Simulation summary

* orthorhombic CsK$_5$S$_6$ (space group Amm2): DFT (r2SCAN) mixing energy relative to KS and CsS in the P-62m structure 7.012 meV per atom
* hexagonal CsKS$_2$ (space group P-62m): hybrid DFT (HSE06) (remark: doubtful: it includes the strain energy of another functional's geometry) mixing energy relative to KS and CsS in the P-62m structure 10.15 meV per atom